Crystal; Case; Method; Remark; Result
bare W(110); reaction MoO2(acac)2 → MoO(acac)2* + O* (MoO2(acac)2 = bis(acetylacetonato)dioxomolybdenum), 1.48 nm² cell, gas at 10 Pa; transition-state theory on rev-vdW-DF2//r2SCAN+rVV10; "this method missed its lab check on sticking probabilities; a higher saddle may lie on the way; a structure isn't fully relaxed; other bonds change too; the adsorbed molecule has a nearly broken bond; the saddle may be that of another motion; with estimated vibrations"; "log10 of the net turnover frequency in s⁻¹ at 150 °C, neglecting competing reactions 4.2; log10 of the net turnover frequency in s⁻¹ at 250 °C, neglecting competing reactions 4.1; log10 of the net turnover frequency in s⁻¹ at 350 °C, neglecting competing reactions 4.1; log10 of the net turnover frequency in s⁻¹ at 450 °C, neglecting competing reactions 4.0"
bare Mo(110); "reaction [C4H9S]* + GaCl3 → Cl* + [C4H9S]GaCl2* at a full inhibitor layer of butanethiol (bound by BuSH → C4H9S* + ½ H2; 5.9 per nm²), 1.54 nm² cell, gas at 10 Pa"; transition-state theory on rev-vdW-DF2//r2SCAN+rVV10; "not checked against measurements; from a constrained structure, not a true saddle; the top may be a constrained point on the way into the layer; with estimated vibrations"; "log10 of the net turnover frequency in s⁻¹ at 150 °C, neglecting competing reactions -18.4; log10 of the net turnover frequency in s⁻¹ at 250 °C, neglecting competing reactions -14.9; log10 of the net turnover frequency in s⁻¹ at 350 °C, neglecting competing reactions -12.5"
amorphous InGaZnO4 with 6.9 OH per nm²; "reaction HfCl4 → HfCl3* + Cl* at a full inhibitor layer of aniline (bound by aniline + OH* → C6H6N* + H2O; 4.3 per nm²), 1.16 nm² cell, gas at 10 Pa"; transition-state theory on optB88-vdW//r2SCAN+rVV10; "not checked against measurements; an unconfirmed saddle; one patch of a glass that a learned potential made; the product can fall back, so it assumes a further step that takes 1 s; the slab has a lower form; with estimated vibrations"; "log10 of the net turnover frequency in s⁻¹ at 150 °C, neglecting competing reactions -17.2; log10 of the net turnover frequency in s⁻¹ at 250 °C, neglecting competing reactions -16.6; log10 of the net turnover frequency in s⁻¹ at 350 °C, neglecting competing reactions -16.2"
amorphous SiO2 with 4.1 OH per nm²; "reaction [C2F3O2]* + MoO2Cl2 → Cl* + [C2F3O2]MoO2Cl at a full inhibitor layer of CF3COOH (bound by CF3COOH + OH* → C2O2F3* + H2O; 3.4 per nm²), less one molecule per cell,, 1.45 nm² cell, gas at 10 Pa"; transition-state theory on r2SCAN+rVV10; "not checked against measurements; an unconfirmed saddle; one patch of a glass that a learned potential made; the slab has a lower form; with estimated vibrations"; "log10 of the net turnover frequency in s⁻¹ at 250 °C, neglecting competing reactions -9.1; log10 of the net turnover frequency in s⁻¹ at 400 °C, neglecting competing reactions -7.3; log10 of the net turnover frequency in s⁻¹ at 550 °C, neglecting competing reactions -6.1"
amorphous HfO2 film surface with an areal OH density of 6.7/nm²; "reaction O-H* + Hf(MeCp)2Me2 → O-Hf(MeCp)Me2* + MeCpH (Hf(MeCp)2Me2 = dimethylbis(methylcyclopentadienyl)hafnium) at a full inhibitor layer of aniline (bound by aniline + OH* → C6H6N* + H2O; 4.2 per nm²), 1.19 nm² cell, gas at 10 Pa"; transition-state theory on rev-vdW-DF2//r2SCAN+rVV10; "not checked against measurements; crowded by its periodic images; from a constrained structure, not a true saddle; one patch of a glass that a learned potential made; the final products' energy is unknown; with estimated vibrations"; "log10 of the net turnover frequency in s⁻¹ at 150 °C, neglecting competing reactions -74.1; log10 of the net turnover frequency in s⁻¹ at 250 °C, neglecting competing reactions -60.5; log10 of the net turnover frequency in s⁻¹ at 350 °C, neglecting competing reactions -51.2"
native-oxide model for ruthenium consisting of a disordered RuO2 layer on Ru(0001) with 3.8 OH per square nanometre; "reaction [C4H12NSi]* + Ru(tmm)(CO)3 → [C4H12NSi]Ru(tmm)(CO)2* + CO (Ru(tmm)(CO)3 = tricarbonyl(trimethylenemethane)ruthenium) at a full inhibitor layer of bis(dimethylamino)dimethylsilane (bound by SiMe2(NMe2)2 + H* → SiC4H12N* + C2H7N; 1.9 per nm²), 1.57 nm² cell, gas at 10 Pa"; transition-state theory on r2SCAN+rVV10; "not checked against measurements; an unconfirmed saddle; one patch of a glass that a learned potential made; with estimated vibrations"; "log10 of the net turnover frequency in s⁻¹ at 150 °C, neglecting competing reactions -19.3; log10 of the net turnover frequency in s⁻¹ at 250 °C, neglecting competing reactions -15.8; log10 of the net turnover frequency in s⁻¹ at 350 °C, neglecting competing reactions -13.5"
amorphous Si3N4 with 4.3 NH2 and 4.3 NH per nm²; "reaction [C2F3O2]* + Ru(tmm)(CO)3 → [C2F3O2]Ru(tmm)(CO)2* + CO (Ru(tmm)(CO)3 = tricarbonyl(trimethylenemethane)ruthenium) at a full inhibitor layer of CF3COOH (bound by CF3COOH + NH2* → C2O2F3* + NH3; 3.4 per nm²), less one molecule per cell,, 1.16 nm² cell, gas at 10 Pa"; transition-state theory on HSE06-D3(BJ)//r2SCAN+rVV10; "not checked against measurements; an unconfirmed saddle; its edge-sharing tetrahedra may be unusually reactive; one patch of a glass that a learned potential made; the separated products may be too high; the slab has a lower form; with estimated vibrations"; "log10 of the net turnover frequency in s⁻¹ at 150 °C, neglecting competing reactions -15.2; log10 of the net turnover frequency in s⁻¹ at 250 °C, neglecting competing reactions -12.3; log10 of the net turnover frequency in s⁻¹ at 350 °C, neglecting competing reactions -10.4"
clean TiN(100) surface; "reaction [C5H9O2]* + Ru(tmm)(CO)3 → [C5H9O2]Ru(tmm)(CO)2* + CO (Ru(tmm)(CO)3 = tricarbonyl(trimethylenemethane)ruthenium) at a full inhibitor layer of pivalic acid (bound by tBuCOOH → C5H9O2* + ½ H2; 3.9 per nm²), less one molecule per cell,, 1.78 nm² cell, gas at 10 Pa"; transition-state theory on rev-vdW-DF2//r2SCAN+rVV10; "not checked against measurements; from a constrained structure, not a true saddle; the final products' energy is unknown; with estimated vibrations"; "log10 of the net turnover frequency in s⁻¹ at 150 °C, neglecting competing reactions -69.0; log10 of the net turnover frequency in s⁻¹ at 250 °C, neglecting competing reactions -56.3; log10 of the net turnover frequency in s⁻¹ at 350 °C, neglecting competing reactions -47.6"
amorphous TiO2 film surface with an areal OH density of 4.1/nm²; reaction O-H* + HfCp2Cl2 → O-Hf(C5H5)2Cl* + HCl (HfCp2Cl2 = dichlorobis(cyclopentadienyl)hafnium), 1.46 nm² cell, gas at 10 Pa; transition-state theory on ωB97M-V//r2SCAN+rVV10; "r2SCAN+rVV10 missed its lab check on sticking probabilities; a lower path may exist; one patch of a glass that a learned potential made; the saddle covers only part of the step"; "log10 of the net turnover frequency in s⁻¹ at 150 °C, neglecting competing reactions 3.9; log10 of the net turnover frequency in s⁻¹ at 250 °C, neglecting competing reactions 3.9; log10 of the net turnover frequency in s⁻¹ at 350 °C, neglecting competing reactions 3.3; log10 of the net turnover frequency in s⁻¹ at 450 °C, neglecting competing reactions 2.6"
hydroxylated m-ZrO2(-111) with 4.5 × 10¹⁴ bridging OH/cm²; "reaction O-H* + Ru(tmm)(CO)3 → O-Ru(CO)3(tmm·H)* (Ru(tmm)(CO)3 = tricarbonyl(trimethylenemethane)ruthenium) at a full inhibitor layer of bis(dimethylamino)dimethylsilane (bound by SiMe2(NMe2)2 + H* → SiC4H12N* + C2H7N; 2.3 per nm²), less one molecule per cell,, 1.33 nm² cell, gas at 10 Pa"; transition-state theory on ωB97M-V//r2SCAN+rVV10; "not checked against measurements; the product can fall back, so it assumes a further step that takes 1 s; with estimated vibrations"; "log10 of the net turnover frequency in s⁻¹ at 150 °C, neglecting competing reactions -10.6; log10 of the net turnover frequency in s⁻¹ at 250 °C, neglecting competing reactions -11.0; log10 of the net turnover frequency in s⁻¹ at 350 °C, neglecting competing reactions -11.4"
clean Cu(100) surface; reaction BuSH → SH* + C4H9* (BuSH = butanethiol), 1.01 nm² cell, gas at 10 Pa; transition-state theory on rev-vdW-DF2//r2SCAN+rVV10; "this method missed its lab check on sticking probabilities; the product can fall back, so it assumes a further step that takes 1 s; with estimated vibrations"; "log10 of the net turnover frequency in s⁻¹ at 150 °C, neglecting competing reactions 0.3; log10 of the net turnover frequency in s⁻¹ at 250 °C, neglecting competing reactions -1.8; log10 of the net turnover frequency in s⁻¹ at 350 °C, neglecting competing reactions -3.7; log10 of the net turnover frequency in s⁻¹ at 450 °C, neglecting competing reactions -5.0"
Co native oxide surface model: wurtzite CoO(0001), 5.7 OH/nm², all bridging; "reaction HfCl4 → HfCl3* + Cl* at a full inhibitor layer of butanethiol (bound by BuSH + OH* → C4H9S* + H2O; 5.7 per nm²), less one molecule per cell,, 1.40 nm² cell, gas at 10 Pa"; transition-state theory on r2SCAN+rVV10; "not checked against measurements; from a constrained structure, not a true saddle; in the adsorbed product the ligand only bridges to the surface; other bonds change too; the top may be a constrained point on the way into the layer; with estimated vibrations"; "log10 of the net turnover frequency in s⁻¹ at 150 °C, neglecting competing reactions -7.4; log10 of the net turnover frequency in s⁻¹ at 250 °C, neglecting competing reactions -6.1; log10 of the net turnover frequency in s⁻¹ at 350 °C, neglecting competing reactions -5.2"
amorphous Ta2O5 (4.7 OH/nm²) after the reaction Mo(CO)6 → Mo(CO)5* + CO; reaction Mo(CO)5* + H2 → Mo(CO)4(H2)* + CO, 1.27 nm² cell, gas at 10 Pa; transition-state theory on HSE06-D3(BJ)//r2SCAN+rVV10; "not checked against measurements; one patch of a glass that a learned potential made; the adsorbed and transition states count from slightly different forms of the surface; the ligand could probably leave far faster unaided; the reference surface relaxed to a lower form; the saddle may be that of another motion; the slab has a lower form"; "log10 of the net turnover frequency in s⁻¹ at 150 °C, neglecting competing reactions -5.2; log10 of the net turnover frequency in s⁻¹ at 250 °C, neglecting competing reactions -3.1; log10 of the net turnover frequency in s⁻¹ at 350 °C, neglecting competing reactions -1.6; log10 of the net turnover frequency in s⁻¹ at 450 °C, neglecting competing reactions -0.6"
bare Ru(0001); "reaction Hf(NMe2)4 → C8H23HfN4* + H* (by C-H scission; Hf(NMe2)4 = tetrakis(dimethylamido)hafnium) at a full inhibitor layer of iodoethane (bound by EtI → C2H4* + I* + ½ H2; 2.5 per nm²), 1.57 nm² cell, gas at 10 Pa"; transition-state theory on optB88-vdW//r2SCAN+rVV10; "not checked against measurements; assumes that the H is carried off; with estimated vibrations"; "log10 of the net turnover frequency in s⁻¹ at 150 °C, neglecting competing reactions -2.5; log10 of the net turnover frequency in s⁻¹ at 250 °C, neglecting competing reactions -3.4; log10 of the net turnover frequency in s⁻¹ at 350 °C, neglecting competing reactions -3.9"
Si0.5Ge0.5(100)-(2×1), with one Cl on each dimer atom; reaction Cl* + Si2H6 → SiH3* + SiH3Cl, 1.22 nm² cell, gas at 10 Pa; transition-state theory on rev-vdW-DF2//r2SCAN+rVV10; "this method missed its lab check on sticking probabilities; a lower, reacted state exists; one random arrangement of the alloy; with estimated vibrations"; "log10 of the net turnover frequency in s⁻¹ at 150 °C, neglecting competing reactions -16.9; log10 of the net turnover frequency in s⁻¹ at 250 °C, neglecting competing reactions -13.6; log10 of the net turnover frequency in s⁻¹ at 350 °C, neglecting competing reactions -11.3; log10 of the net turnover frequency in s⁻¹ at 450 °C, neglecting competing reactions -9.6"
a-MoO3 with 4.1 OH/nm² (Mo native oxide model); reaction O-H* + MoO2Br2 → O-MoO2Br* + HBr, 1.46 nm² cell, gas at 10 Pa; transition-state theory on ωB97M-V//r2SCAN+rVV10; "r2SCAN+rVV10 missed its lab check on sticking probabilities; an upper limit; from a constrained structure, not a true saddle; one patch of a glass that a learned potential made; with estimated vibrations"; "log10 of the net turnover frequency in s⁻¹ at 150 °C, neglecting competing reactions -5.7; log10 of the net turnover frequency in s⁻¹ at 250 °C, neglecting competing reactions -4.8; log10 of the net turnover frequency in s⁻¹ at 350 °C, neglecting competing reactions -4.2; log10 of the net turnover frequency in s⁻¹ at 450 °C, neglecting competing reactions -3.7"